Simulation summary

compound, symmetry, system, functional, remark, result
InCu3O2, P2, "+2.4% uniaxial strain along [100], other dimensions held", PET-MAD-S 1.6 (machine-learned potential), -, "energy relative to the unstrained cell 2.573 meV/atom; uniaxial stress, positive in tension 2.196 GPa"
ordered Ge0.2Si0.8C, P3m1, "(0001) plane strained biaxially by +1%, remaining dimensions unchanged", PET-MAD-S 1.6+D3(BJ) (machine-learned potential), -, "energy relative to the unstrained cell 3.690 meV/atom; mean in-plane stress, positive in tension 5.467 GPa"
NbZrO4, P-4m2, +2.4% biaxial strain in the (001) plane, SevenNet-0 (machine-learned potential), -, "energy relative to the unstrained cell 16.83 meV/atom; mean in-plane stress, positive in tension 9.744 GPa"
ordered Si0.125Ge0.875, P3m1, uniaxial strain ε = -4.5% along [0001], Tersoff (force field), -, "energy relative to the unstrained cell 23.11 meV/atom; uniaxial stress, positive in tension -7.389 GPa"
ordered InSe0.875S0.125, P3m1, sheared by +0.75% between the [11-20] and [0001] axes, MACE-MPA-0+D3(BJ) (machine-learned potential), doubtful, energy relative to the unstrained cell 0.049 meV/atom; shear stress 0.072 GPa
Bi3Sn2In3Au7, P3m1, biaxially strained by -1.5% in the (0001) plane, PET-MAD-S 1.6 (machine-learned potential), -, "energy relative to the unstrained cell 0.845 meV/atom; mean in-plane stress, positive in tension -0.403 GPa"
InN, -, "(11-20) plane strained biaxially by +1%, remaining dimensions unchanged", GFN1-xTB (tight binding), -, "energy relative to the unstrained cell 1.880 meV/atom; mean in-plane stress, positive in tension 1.696 GPa"
AgAu3Pd2, C2/m, biaxially strained by -0.5% in the (001) plane, SevenNet-l3i5 (machine-learned potential), -, "energy relative to the unstrained cell 0.457 meV/atom; mean in-plane stress, positive in tension -0.856 GPa"
ordered Cs1.5K0.5AgSb, Pm, biaxially strained by -1.5% in the (001) plane, PBE, -, "energy relative to the unstrained cell 0.711 meV/atom; mean in-plane stress, positive in tension -0.172 GPa"
Pt3SeS5, -, "sheet, +2.25% biaxial strain in its plane", PBEsol, -, "energy relative to the unstrained cell 11.63 meV/atom; mean in-plane stress, positive in tension 2.324 N/m"
antiperovskite SnCa3O, Pm-3m, biaxially strained by +0.75% in the (001) plane, MACE-MPA-0+D3(BJ) (machine-learned potential), -, "energy relative to the unstrained cell 0.916 meV/atom; mean in-plane stress, positive in tension 0.867 GPa"
vacancy-ordered double perovskite SnCs2I6, -, biaxially strained by +0.5% in the (110) plane, PBE+D3, -, "energy relative to the unstrained cell 0.164 meV/atom; mean in-plane stress, positive in tension 0.111 GPa"
rocksalt SnTe, Fm-3m, uniaxial strain ε = +1.6% along [110], LDA, -, "energy relative to the unstrained cell 1.143 meV/atom; uniaxial stress, positive in tension 0.705 GPa"
Cd6S5Se, Cm, biaxially strained by +3% in the (001) plane, PBEsol, -, "energy relative to the unstrained cell 8.875 meV/atom; mean in-plane stress, positive in tension 1.952 GPa"
ZrTaSi4, F222, "+3% uniaxial strain along [001], other dimensions held", PET-MAD-S 1.6 (machine-learned potential), -, "energy relative to the unstrained cell 12.90 meV/atom; uniaxial stress, positive in tension 8.707 GPa"
Ga3P2As, P-4m2, "uniaxial strain ∥ [100]: +2.25%, transverse dimensions constant", PBEsol, -, "energy relative to the unstrained cell 4.649 meV/atom; uniaxial stress, positive in tension 3.280 GPa"
NbTaCN, Pmm2, biaxially strained by +1.2% in the (010) plane, PET-OMat-S (machine-learned potential), -, "energy relative to the unstrained cell 6.741 meV/atom; mean in-plane stress, positive in tension 7.809 GPa"
Ru2CoNiAl4, R-3m, +2.4% uniaxial strain along [0001], PET-OMat-S (machine-learned potential), -, "energy relative to the unstrained cell 6.145 meV/atom; uniaxial stress, positive in tension 6.261 GPa"
Ni3Pd2RuFe2, Pmm2, biaxially strained by -0.75% in the (010) plane, PET-OMat-S (machine-learned potential), -, "energy relative to the unstrained cell 1.154 meV/atom; mean in-plane stress, positive in tension -1.891 GPa"
GaAl5PAs5, P3m1, -0.75% biaxial strain in the (0001) plane, SevenNet-l3i5 (machine-learned potential), -, "energy relative to the unstrained cell 0.545 meV/atom; mean in-plane stress, positive in tension -0.645 GPa"
ordered Hf0.5Zr0.5O2, P-4m2, sheared by +3.38% between the [110] and [001] axes, AM05, -, energy relative to the unstrained cell 0.961 meV/atom; shear stress 0.803 GPa
Ti2CdPb, Pmmm, +1.5% biaxial strain in the (001) plane, PET-OMAD-S (machine-learned potential), -, "energy relative to the unstrained cell 3.782 meV/atom; mean in-plane stress, positive in tension 2.115 GPa"
FeB-type ZrSi, -, biaxially strained by +0.75% in the (010) plane, PET-OMAD-S (machine-learned potential), -, "energy relative to the unstrained cell 1.521 meV/atom; mean in-plane stress, positive in tension 1.828 GPa"
Fe6PtNi, P4/mmm, -1.5% biaxial strain in the (110) plane, MACE-MPA-0 (machine-learned potential), -, "energy relative to the unstrained cell 2.863 meV/atom; mean in-plane stress, positive in tension -2.273 GPa"
NbSb2, C2/m, biaxially strained by +0.8% in the (010) plane, MACE-MPA-0 (machine-learned potential), -, "energy relative to the unstrained cell 1.631 meV/atom; mean in-plane stress, positive in tension 1.443 GPa"
B2AsSb, P3m1, "(0001) plane strained biaxially by -2.4%, remaining dimensions unchanged", PET-OMAD-S (machine-learned potential), -, "energy relative to the unstrained cell 16.53 meV/atom; mean in-plane stress, positive in tension -7.586 GPa"
Ag6Mg, I4/mmm, uniaxial strain ε = -0.5% along [100], EAM (force field), -, "energy relative to the unstrained cell 0.111 meV/atom; uniaxial stress, positive in tension -0.405 GPa"
FePd, R-3m, -2% biaxial strain in the (10-10) plane, MEAM (force field), -, "energy relative to the unstrained cell 8.248 meV/atom; mean in-plane stress, positive in tension -4.991 GPa"
CsAgF3, I4/mcm, -3.6% biaxial strain in the (100) plane, PET-OMat-S (machine-learned potential), -, "energy relative to the unstrained cell 12.20 meV/atom; mean in-plane stress, positive in tension -3.087 GPa"
ordered In0.8Ga0.2Bi, R3m, biaxially strained by +0.75% in the (0001) plane, PBE, -, "energy relative to the unstrained cell 0.831 meV/atom; mean in-plane stress, positive in tension 0.428 GPa"
ordered Mg0.6Zn0.4O, R-3m, "(0001) plane strained biaxially by -4.5%, remaining dimensions unchanged", MACE-MPA-0+D3(BJ) (machine-learned potential), -, "energy relative to the unstrained cell 54.33 meV/atom; mean in-plane stress, positive in tension -22.29 GPa"
ordered PtGe0.5Si0.5, Pmn2_1, biaxially strained by +0.5% in the (010) plane, PET-OMat-S (machine-learned potential), -, "energy relative to the unstrained cell 0.432 meV/atom; mean in-plane stress, positive in tension 0.840 GPa"